| crystal | case | theory | remark | transition level above valence band of amorphous ZrO2 (-1/-2) [eV] |
|---|---|---|---|---|
| a-ZrO₂/a-Al₂O₃ interface with a nearby oxygen vacancy | at a depth of 0.1 Å in amorphous Al₂O₃ from interface 1 | HISS | one site in one model; the glass itself may hold the carrier; the same calculation in HSE06 missed its lab check | 5.82 |